We ran TPSS on SiAsS3 [No. 12] and found that its calculated band gap is 1.8 eV.

When C54 RuAl2 (+2% biaxial strain in the (001) plane) is calculated with r²SCAN, the longest distance from Ru to its first shell of neighbours is 2.781 Å and the strain normal to the (001) plane is -0.960 %.

When niobium gallium nitride (Nb3GaN) [No. 63] (+0.8% biaxial strain in the (001) plane) is calculated with optPBE-vdW, the density of states within about 0.2 eV of the Fermi level is 0.491 states/eV per atom.

When intermetallic TaCoNiAl [No. 216] is calculated with HSE12s (remark: doubtful: a missing or small moment may come from starting with too little spin, or none), the density of states within about 0.2 eV of the Fermi level is 0.791 states/eV per atom and the mean Fermi velocity is 2.701 10⁵ m/s.